Within r²SCAN+rVV10, orthorhombic BNH2 (Pmn2_1, no. 31) is found to have a theoretical band gap of 6.35 eV. trigonal SiI2 (P-3m1, no. 164) was studied in HSE06, where its theoretical band gap equals 2.14 eV. Within r2SCAN, monoclinic Y2TaN3 (C2/m, no. 12) is found to have a theoretical band gap of 0.00 eV. tetragonal RbMg2BiTe (I4mm, no. 107) was studied in HSE06, where its theoretical band gap equals 1.85 eV. Within r2SCAN, LuAg2ScO4 (P2/m) is found to have a theoretical band gap of 2.50 eV. trigonal ZrAl3SiC4 (P3m1, no. 156) was studied in r2SCAN, where its theoretical band gap equals 0.00 eV. Within HSE06, monoclinic ThSe2Cl2 (C2/m, no. 12) is found to have a theoretical band gap of 1.90 eV. Experiment gives Cu2O (Pn-3m) a band gap of 2.1 eV (direct). Within HSE06, cuprite (Cu2O) is found to have a theoretical band gap of 2.03 eV.